First-principles data

DFT (PBE) predicts that Ga2S2Se (P-3m1) (at 2 GPa) has a DOS within ~0.2 eV of E_F of 0.439 states/eV per atom.
DFT (PBEsol) predicts that Al2PAs (Cm) has a v_L (polycrystal) of 6.663 km/s, a polycrystalline transverse sound velocity of 3.725 km/s and a θ_D from the mean sound velocity of 442.9 K.